{"compound": "NiPt3Si4", "space_group": "Pm", "method": "r2SCAN meta-GGA", "lattice constant a [Å]": 5.471, "lattice constant b [Å]": 3.546, "lattice constant c [Å]": 5.906, "density [g/cm³]": 10.96, "mean distance to the nearest neighbour [Å]": 2.371, "mean distance from Ni to its 10 nearest neighbours [Å]": 2.584}
{"compound": "trigonal Mo1 N2 Ta1", "space_group": "P-3m1", "system": "Mn incorporated on the Mo sublattice, 1 in every 9 substituted", "method": "DFT (PBEsol)", "lattice constant a [Å]": 2.871, "lattice constant c [Å]": 5.706, "mean distance from the doped site to its 6 nearest neighbours [Å]": 2.176, "change in volume per atom [%]": -0.257}
{"compound": "orthorhombic Ni3 Pt1", "space_group": "Cmmm", "system": "Cu incorporated on the Ni sublattice (next to 8 Ni and 4 Pt), doped with 8.33% copper", "method": "DFT (PBEsol)", "lattice constant a [Å]": 5.101, "lattice constant b [Å]": 7.095, "lattice constant c [Å]": 2.609, "mean distance from the doped site to its 12 nearest neighbours [Å]": 2.568, "change in volume per atom [%]": 0.419}
{"compound": "MgZnSe2", "space_group": "P63mc", "method": "DFT (PBE)", "lattice constant a [Å]": 4.148, "lattice constant c [Å]": 13.56, "density [g/cm³]": 4.070, "mean distance to the nearest neighbour [Å]": 2.512, "shortest distance between two atoms [Å]": 2.485}
{"compound": "orthorhombic Mg1 O3 Zn2", "space_group": "Pmm2", "method": "r2SCAN meta-GGA", "lattice constant a [Å]": 3.232, "lattice constant b [Å]": 9.681, "lattice constant c [Å]": 4.525}
{"compound": "Fe3CoB4", "space_group": "Amm2", "method": "DFT (PBEsol)", "lattice constant a [Å]": 6.010, "lattice constant b [Å]": 2.809, "lattice constant c [Å]": 7.287}
{"compound": "rhombohedral F5 Li1 Na4", "space_group": "R-3m", "system": "Hg incorporated on the Na sublattice (site 1 of 2), 1 in every 12 substituted", "method": "DFT (PBEsol)", "lattice constant a [Å]": 3.234, "lattice constant c [Å]": 40.02, "mean distance from the doped site to its 6 nearest neighbours [Å]": 2.504}
{"compound": "monoclinic Cl4 Ti1", "space_group": "P2/c", "measured": "Cl4 Ti1 (phase not stated): density 2.06 g/cm³ (194 K)", "method": "PBE+D3(BJ)", "lattice constant a [Å]": 6.110, "lattice constant b [Å]": 7.215, "lattice constant c [Å]": 5.912, "density [g/cm³]": 2.540, "mean distance to the nearest neighbour [Å]": 2.256, "β of the conventional cell [°]": 107.9}
{"compound": "chalcopyrite CuAlSe2", "space_group": "I-42d", "measured": "a = 5.602 Å (chalcopyrite)", "method": "DFT (PBE)", "lattice constant a [Å]": 5.652, "lattice constant c [Å]": 11.16}
{"compound": "monoclinic As1 In4 P2 Sb1", "space_group": "Pm", "method": "r2SCAN meta-GGA", "lattice constant a [Å]": 7.498, "lattice constant b [Å]": 4.323, "lattice constant c [Å]": 7.513, "density [g/cm³]": 5.191, "mean distance to the nearest neighbour [Å]": 2.605, "β of the conventional cell [°]": 109.4}
{"compound": "TiWAlC", "space_group": "P-3m1", "system": "Zn substituting for Al, 12.5% Zn", "method": "DFT-LDA", "lattice constant a [Å]": 2.979, "lattice constant c [Å]": 13.46, "mean distance from the doped site to its 12 nearest neighbours [Å]": 2.879, "change in volume per atom [%]": -0.210}
{"compound": "triclinic Ge1 N4 Si2", "space_group": "P1", "system": "In incorporated on the Ge sublattice (site 2 of 4), 1 in every 4 substituted", "method": "DFT (PBE)", "lattice constant a [Å]": 5.828, "lattice constant b [Å]": 8.033, "lattice constant c [Å]": 8.066, "mean distance from the doped site to its 4 nearest neighbours [Å]": 2.052, "change in volume per atom [%]": 3.109}